Computed values

r²SCAN ΔSCF on r²SCAN+rVV10 geometries gives a surface Ga atom (bonded to 4 O, and to O of the adsorbate; 2.2 Å below the adsorbate-free surface's top heavy atom) beside intact adsorbed MoO2Cl2 on clean a-InGaZnO4 slab (coverage 0.86 × 10¹⁴ cm⁻²) (remark: its lab check passed, but had no case like this; one small patch, and a learned potential made the glass; partly dissociated, with a bond stretched by over 18%; at best metastable, as a reacted form is lower) a Ga 2p3/2 chemical shift referenced to the substrate's own Ga 2p3/2 line of 0.60 eV, an initial-state part of BE(Ga 2p3/2) − BE(substrate Ga 2p3/2) of 0.36 eV and a final-state contribution to the Ga 2p3/2 core-level shift relative to the substrate peak of 0.24 eV.
r²SCAN ΔSCF on r²SCAN+rVV10 geometries gives a surface Ga atom (bonded to 3 As, and to N of the adsorbate; 0.4 Å below the adsorbate-free surface's top heavy atom) beside intact adsorbed pyridine on bare, unpassivated (110) GaAs (coverage 0.74 × 10¹⁴ cm⁻²) (remark: its lab check passed, but had no case like this) a Ga 2p3/2 chemical shift referenced to the substrate's own Ga 2p3/2 line of 0.08 eV, an initial-state part of BE(Ga 2p3/2) − BE(substrate Ga 2p3/2) of -0.23 eV and a final-state contribution to the Ga 2p3/2 core-level shift relative to the substrate peak of 0.31 eV.